| compound | case | method | remark | energy change on moving the solute from a substitutional site in bulk RhAl to the most stable segregation site [eV] |
|---|---|---|---|---|
| Mg substituting for Rh at the Σ3 (112)[1-10] symmetric tilt grain boundary in RhAl with the CsCl structure | one solute atom per 0.87 nm² | r²SCAN | not checked against measurements | -1.13 |
| Cu substituting for Al at the coincidence interface of RhAl(110) with O-terminated α-quartz SiO2(0001) | one solute atom per 1.25 nm², matched at 10:6 surface cells, rotated by 0°, SiO2 strained by 0.9% and -1.1% | PBEsol | not checked against measurements; an idealized interface, with no sites tried inside the SiO2; the partner has distorted | 0.72 |